First-principles data

Crystal, Symmetry, Method, Result
Hf2AlGe3, #38, r2SCAN, electron occupation of the 4p subshell per germanium atom 2.8; centroid of the occupied Ge 4p PDOS (EF = 0) -3.54 eV
ZnMoF6, #163, r2SCAN+U, electron occupation of the 3d subshell per zinc atom 10; band center ε_3d − E_VBM of occupied Zn states -4.34 eV; electron occupation of the 4d subshell per molybdenum atom 3.4; band center ε_4d − E_VBM of occupied Mo states -3.74 eV; electron occupation of the 2p subshell per fluorine atom 5.6; band center ε_2p − E_VBM of occupied F states -4.32 eV
Ti3Mo2Pd, #123, r2SCAN, electron occupation of the 3d subshell per titanium atom 2.8; centroid of the occupied Ti 3d PDOS (EF = 0) -1.61 eV; electron occupation of the 4d subshell per molybdenum atom 5.5; centroid of the occupied Mo 4d PDOS (EF = 0) -1.73 eV; electron occupation of the 4d subshell per palladium atom 9.2; centroid of the occupied Pd 4d PDOS (EF = 0) -3.82 eV
Ta2Nb10RhAu3, #47, r2SCAN, electron occupation of the 5d subshell per gold atom 9.4; centroid of the occupied Au 5d PDOS (EF = 0) -5.77 eV
ScCu9Ga2, #166, r2SCAN, electron occupation of the 4p subshell per gallium atom 2.5; centroid of the occupied Ga 4p PDOS (EF = 0) -3.74 eV
HfZr3Co8, R3m, r2SCAN, electron occupation of the 5d subshell per hafnium atom 3.1; centroid of the occupied Hf 5d PDOS (EF = 0) -2.74 eV; electron occupation of the 4d subshell per zirconium atom 3.2; centroid of the occupied Zr 4d PDOS (EF = 0) -2.67 eV; electron occupation of the 3d subshell per cobalt atom 7.8; centroid of the occupied Co 3d PDOS (EF = 0) -2.52 eV
Zr2TiIn2, #12, r2SCAN, electron occupation of the 4d subshell per zirconium atom 3.1; centroid of the occupied Zr 4d PDOS (EF = 0) -1.37 eV; electron occupation of the 3d subshell per titanium atom 2.8; centroid of the occupied Ti 3d PDOS (EF = 0) -1.20 eV; electron occupation of the 5s subshell per indium atom 1.1; centroid of the occupied In 5s PDOS (EF = 0) -5.91 eV
Ti2Ir2BiAs, #6, r2SCAN, electron occupation of the 6p subshell per bismuth atom 3.6; band center ε_6p − E_VBM of occupied Bi states -3.70 eV; electron occupation of the 4s subshell per arsenic atom 1.6; band center ε_4s − E_VBM of occupied As states -11.85 eV; electron occupation of the 4p subshell per arsenic atom 3.7; band center ε_4p − E_VBM of occupied As states -4.13 eV
ScPd8Bi2, #12, r2SCAN, electron occupation of the 6p subshell per bismuth atom 3.1; centroid of the occupied Bi 6p PDOS (EF = 0) -3.82 eV
Li5Co2MnO8, P1, r2SCAN+U, electron occupation of the 3d subshell per cobalt atom 7.1; band center ε_3d − E_VBM of occupied Co states -2.78 eV; electron occupation of the 3d subshell per manganese atom 4.8; band center ε_3d − E_VBM of occupied Mn states -3.96 eV; electron occupation of the 2p subshell per oxygen atom 5.1; band center ε_2p − E_VBM of occupied O states -2.89 eV
Sr5AuIn4, P4/mmm, r2SCAN, electron occupation of the 5d subshell per gold atom 9.9; centroid of the occupied Au 5d PDOS (EF = 0) -4.33 eV; electron occupation of the 5s subshell per indium atom 1.6; centroid of the occupied In 5s PDOS (EF = 0) -5.16 eV; electron occupation of the 5p subshell per indium atom 2.7; centroid of the occupied In 5p PDOS (EF = 0) -1.21 eV
Sr8AuGa2, #12, r2SCAN, electron occupation of the 5d subshell per gold atom 9.9; centroid of the occupied Au 5d PDOS (EF = 0) -4.34 eV; electron occupation of the 4s subshell per gallium atom 1.7; centroid of the occupied Ga 4s PDOS (EF = 0) -5.52 eV; electron occupation of the 4p subshell per gallium atom 3.7; centroid of the occupied Ga 4p PDOS (EF = 0) -0.85 eV
Mg3Rh3Ga2, #71, r2SCAN, electron occupation of the 4d subshell per rhodium atom 8.7; centroid of the occupied Rh 4d PDOS (EF = 0) -2.33 eV; electron occupation of the 4s subshell per gallium atom 1.1; centroid of the occupied Ga 4s PDOS (EF = 0) -7.17 eV; electron occupation of the 4p subshell per gallium atom 2.4; centroid of the occupied Ga 4p PDOS (EF = 0) -4.08 eV
NiCoS4, #14, r2SCAN, electron occupation of the 3d subshell per nickel atom 8.5; centroid of the occupied Ni 3d PDOS (EF = 0) -3.08 eV; electron occupation of the 3d subshell per cobalt atom 7.7; centroid of the occupied Co 3d PDOS (EF = 0) -2.12 eV; electron occupation of the 3p subshell per sulfur atom 4.4; centroid of the occupied S 3p PDOS (EF = 0) -5.10 eV
Mg6InGa6, #71, r2SCAN, electron occupation of the 4p subshell per gallium atom 2.6; centroid of the occupied Ga 4p PDOS (EF = 0) -3.50 eV
Gd2SiO4Te, #57, r2SCAN, electron occupation of the 2p subshell per oxygen atom 5.0; band center ε_2p − E_VBM of occupied O states -5.27 eV; electron occupation of the 5s subshell per tellurium atom 1.7; band center ε_5s − E_VBM of occupied Te states -10.65 eV; electron occupation of the 5p subshell per tellurium atom 4.6; band center ε_5p − E_VBM of occupied Te states -1.86 eV